| formula | system | theory | remark | carbon–hydrogen bond length in the adsorbate [angstrom] | carbon–silicon bond length in the adsorbate [angstrom] | longest silicon-hydrogen bond length in the adsorbate [angstrom] |
|---|---|---|---|---|---|---|
| SiH3CH3 adsorbed on Ni/Si-terminated NiSi(111) precovered with 1.9 (Cp) per nm² | 1.54 nm² cell | rev-vdW-DF2 | an adsorbed state may be short-lived | 1.10 | 1.88 | 1.50 |